Simulation summary

r2SCAN run on Ga3In3P4Sb2 in Cm finished: mean distance from Ga to its 4 nearest neighbours = 2.481 Å, mean distance from In to its 4 nearest neighbours = 2.636 Å
HSE06+D3(BJ) run on GaIn3S2Se2 in P3m1, neutral In monovacancy (V_In) (site 2 of 6), 48-atom cell (remark: doubtful) finished: net spin moment of the cell = 1 μB
PBEsol+SOC run on CrSCl (chromium sulfide chloride) in Pmmn finished: largest spin moment on one atom = 2.904 μB, largest orbital moment on one atom, in size = 0.026 μB
PET-OMAD-S (machine-learned potential) run on Ga4Rh5Ti in P4/mmm finished: formation energy = -0.75 eV per atom
r2SCAN+D3(BJ)-ATM run on GaOSc3 in Cmcm, (110)-oriented surface, 12.7 Å film finished: work function = 3.09 eV
PBEsol run on NOZr3 in R3c finished: formation energy = -1.95 eV per atom
HSE06 run on Au4NbTa2Zr3 in Amm2 finished: calculated band gap = 0.00 eV
PBEsol run on Co5FeGa6 in C2/m, substitutional Cd on the Ga site (Cd_Ga) (next to 6 Co and 2 Fe), 1 in 12 finished: substitution energy = 1.63 eV